Computed values

[r2SCAN+rVV10] wurtzite ZnO with 25% Be on the cation sublattice, (0001) film, -3% epitaxial strain, one Zn36Be12O48 SQS supercell: crystal volume per cation-sublattice site = 19.95 Å^3, c/a = 1.713, average internal structural parameter u = 0.3696, average biaxial film stress σ_f (compressive negative) = -8.5 GPa
[r2SCAN+rVV10] polar orthorhombic (Pca21) Hf0.5Zr0.5O2 with Zn on 3.12% of the cation sites and compensating vacancies on 1.56% of the O sites, stress-free, one quasi-random Zr16Hf15ZnO63 cell, uniform polarization reversal through the tetragonal structure: V/N_cation at the transition state = 33.57 Å^3, computed energy band gap (at the transition state) = 4.31 eV
[r2SCAN+rVV10] wurtzite GaN with Gd on 16.7% of the cation sites, (0001) film at 0% biaxial strain, one quasi-random Ga40Gd8N48 cell, lowest unconstrained path found for polarization reversal in 48 formula units (remark: 4f levels left out): V/N_cation at the transition state = 25.19 Å^3, c/a (TS) = 1.633, computed energy band gap (at the transition state) = 1.96 eV
[r2SCAN+rVV10] Y,Si-codoped polar orthorhombic (Pca2_1) HfO2 with Y on 12.5% and Si on 6.25% of the cation sites and compensating vacancies on 3.12% of the O sites, fully relaxed, one Hf26Y4Si2O62 SQS, uniform shift-across (SA) switching path through Pbcm, O passing through the cation planes (remark: the polar phase is strongly distorted): V/N_cation at the transition state = 33.26 Å^3, computed energy band gap (at the transition state) = 4.10 eV
[r2SCAN+rVV10] wurtzite-structure ZnO containing 4.17 at.% sodium and 4.17 at.% boron relative to total cations, cell and ions relaxed to zero stress, single Zn44Na2B2O48 SQS cell: crystal volume per cation-sublattice site = 22.95 Å^3, c/a = 1.614, average internal structural parameter u = 0.3788
[r2SCAN+rVV10] polar orthorhombic (Pca21) HfO2 with Mg on 3.12% of the cation sites and compensating vacancies on 1.56% of the O sites, lattice-matched to the polar phase's (111) plane under +3% biaxial strain, own minimum-energy orientation, cation disorder from a single Hf31MgO63 SQS: crystal volume per cation-sublattice site = 34.23 Å^3, average biaxial film stress σ_f (compressive negative) = 9.2 GPa
[r2SCAN+rVV10] zb-AlN:In with In on 25% of cation sites, cell and ions relaxed to zero stress, single Al36In12N48 SQS cell: crystal volume per cation-sublattice site = 23.00 Å^3
[r2SCAN+rVV10] tetragonal (P42/nmc) ZrO2 with Ba on 3.12% of the cation sites and compensating vacancies on 1.56% of the O sites, clamped to the polar phase's (111) plane at +2% biaxial strain, in its own lowest orientation, one quasi-random Zr31BaO63 cell (remark: the tetragonal cell is distorted, and is tetragonal only on average): crystal volume per cation-sublattice site = 34.60 Å^3, average biaxial film stress σ_f (compressive negative) = 3.7 GPa
[r2SCAN+rVV10] antipolar orthorhombic Pbca HfO2 with 1.56% uncompensated O vacancies on the O sites, epitaxially constrained to the polar phase's 0% biaxially strained (111) plane, in its own most stable orientation, Hf32O63 cell: crystal volume per cation-sublattice site = 32.89 Å^3, average biaxial film stress σ_f (compressive negative) = 0.9 GPa
[r2SCAN+rVV10] polar o-Hf0.5Zr0.5O2 with 6.25% of the cations replaced by Ti, (001) film, ε_xx = ε_yy = +3%, single SQS cell (Hf15Zr15Ti2O64), lowest unconstrained switching pathway found, 32 f.u. switched: V/N_cation at the transition state = 34.82 Å^3, computed energy band gap (at the transition state) = 3.51 eV
[r2SCAN+rVV10] polar o-HfO2 with 6.25% of the cations replaced by Si, (001) film, ε_xx = ε_yy = -2%, single SQS cell (Hf30Si2O64), lowest unconstrained switching pathway found, 32 f.u. switched (remark: the saddle is unconfirmed): V/N_cation at the transition state = 32.15 Å^3, computed energy band gap (at the transition state) = 4.94 eV
[r2SCAN+rVV10] In/Ta co-substituted Pca2₁ Hf0.5Zr0.5O2 (In on 12.5% of cation sites, Ta on 12.5% of cation sites), fully relaxed, one Hf12Zr12In4Ta4O64 SQS, uniform shift-across (SA) switching path through Pbcm, O passing through the cation planes: V/N_cation at the transition state = 32.68 Å^3, computed energy band gap (at the transition state) = 4.05 eV
[r2SCAN+rVV10] Y/Nb co-doped tetragonal ZrO2 (P42/nmc) with 3.12% Y and 3.12% Nb on the cation sites, cell and ions relaxed to zero stress, single Zr30YNbO64 SQS cell: crystal volume per cation-sublattice site = 33.68 Å^3
[r2SCAN+rVV10] La/Mo co-substituted Pca2₁ HfO2 (La on 12.5% of cation sites, Mo on 6.25% of cation sites), fully relaxed, one Hf26La4Mo2O64 SQS, uniform shift-across (SA) switching path through Pbcm, O passing through the cation planes: V/N_cation at the transition state = 34.02 Å^3, computed energy band gap (at the transition state) = 1.59 eV
[r2SCAN+rVV10] In/Nb co-substituted Pca2₁ HfO2 (In on 3.12% of cation sites, Nb on 3.12% of cation sites), cell relaxed to zero stress, single Hf30InNbO64 SQS, all units switched together via the tetragonal structure: V/N_cation at the transition state = 33.24 Å^3, computed energy band gap (at the transition state) = 3.82 eV
[r2SCAN+rVV10] polar orthorhombic (Pca21) ZrO2 with Mn on 6.25% of the cation sites and compensating vacancies on 3.12% of the O sites, cell relaxed to zero stress, single Zr30Mn2O62 SQS, all units switched together via the tetragonal structure: V/N_cation at the transition state = 33.92 Å^3, computed energy band gap (at the transition state) = 2.16 eV